First-principles data

At the PBEsol on HSE06 geometries level, the V_Ga-V_N complex in wurtzite gallium mononitride (charge +3, spin 3/2, about Cs symmetry, nucleus: Ga with 4 N at 1.93 to 1.95 Å, 1.93 Å from the atom with the most spin, mean of 2 alike) (remark: a state with opposed spins is lower; the ground state is unsure) shows a nuclear quadrupole coupling constant (NQCC) of gallium-69 of -9.62 MHz and an integrated spin magnetization in the atom's Voronoi volume of 0.000 electrons. At the DD-PBE0 on HSE06 geometries level, a V_Ga center in monoclinic gallium sesquioxide (charge +1, spin 1, on the Ga site with 4 O at a mean 1.84 Å, about C1 symmetry, nucleus: Ga with 6 O at 1.91 to 2.08 Å, 1.99 Å from the atom with the most spin) (remark: a lower, rearranged state exists; the state is in doubt) shows a nuclear quadrupole coupling constant (NQCC) of gallium-69 of 11.9 MHz and an integrated spin magnetization in the atom's Voronoi volume of -0.006 electrons.